GaIBr [C2/m, No. 12] was studied in r2SCAN+D3(BJ), where its effective mass of electrons equals 0.38 m0.
Within DFT-HSE06, CuBi2VO6 [C2/m, No. 12] (with the lattice vectors of CuBi2MnO6) is found to have a largest atomic spin magnetic moment of 0.831 μB.
Within DFT-r2SCAN, ordered RbKSe0.5S0.5 [Pmn2_1, No. 31] (+1% biaxial strain parallel to (010)) is found to have a calculated Eg of 2.66 eV.
Within DFT-PBEsol, RbMgTlF4 [I4mm, No. 107] (+1.2% biaxial strain parallel to (001)) is found to have an ε(0) of 17.3.